DFT-HSE06 run on ordered Hf0.5Zr0.5O2 in Pc, complex of a Si-for-Hf substitution and a vacancy on the Hf sublattice, an ordered alloy (remark: the host may rearrange around Si_Hf–v_Hf(0); the host may rearrange around Si_Hf–v_Hf(-1)) finished: (-/0) CTL above the VBM = 1.76 eV, (-/0) CTL below the CBM = 3.82 eV
r2SCAN+rVV10 with HSE06 band edges run on ordered AgGaTe0.5Se1.5 in C2, N-for-Se substitution, site 2b at 0 0.26 0.5, in the growth that favours it most finished: defect formation energy at mid-gap = 2.31 eV
r2SCAN with HSE06 band edges run on post-aragonite BaCO3, Na-for-Ba substitution (remark: further charges may be stable) finished: unpaired-electron count n_unp at a net charge of 0 = 1, unpaired-electron count n_unp at a net charge of -1 = 0.00
r2SCAN+rVV10 with HSE06 band edges run on GeSb4S7 in P21/m, Sn-for-Sb substitution, site 2e at 0.85 0.25 0.45 (remark: further charges may be stable) finished: ZPL energy for electron capture by the 0 charge state = 1.25 eV, relaxation energy for electron capture in charge state 0 = 0.52 eV, mean phonon energy Eph for capture of an electron by the 0 charge state = 26 meV, lower limit on the Huang–Rhys factor for electron capture by a center of charge 0 = 20.0, classical barrier for electron capture by multiphonon emission at a center of charge 0 = 0.25 eV, emission maximum assuming radiative electron capture by a center of charge 0 = 0.73 eV
DFT-r2SCAN run on oP10-CrB4, dilute Al solute (remark: it replaces Cr) finished: dissolution enthalpy under solute-saturated conditions = 2.23 eV, change in volume on solute incorporation = 3.1 Å³ per solute atom
r2SCAN with HSE06 band edges run on CuNbO3 in P21/c, O self-interstitial (remark: further charges may be stable) finished: free-to-bound emission linewidth at 300 K (electron capture in charge state 0) = 0.31 eV
r2SCAN+rVV10 run on C6H16Ag2Cl4N2 in P21/c, (100) face, top layer Ag, then Cl finished: surface formation energy = 0.32 J/m^2
DFT-r2SCAN run on Sc2GeO5 in C2/c, (001) face, top layer GeO, then Sc, from the bulk band edges finished: IP = 6.52 eV
DFT-HSE06 run on ScAsS3 in Pnma, Mg-for-Sc substitution finished: (-/+) CTL above the VBM = 0.55 eV, (-/+) CTL below the CBM = 1.04 eV
DFT-r2SCAN run on ordered Cd0.5Zn0.5O in Pna21, (110) face, top layer ZnO, then ZnO, from the bulk band edges finished: IP = 6.37 eV
r2SCAN with HSE06 band edges run on CuGePS in R3m, antisite Ge on the Cu sublattice, in the growth that favours it most (remark: further charges may be stable) finished: defect formation energy at mid-gap = 1.94 eV
r2SCAN+rVV10 run on Ta4SiTe4 in Pbam finished: closest Si–Si contact distance = 2.40 Å, shortest Ta–Si distance = 2.58 Å, shortest Ta–Te distance = 2.83 Å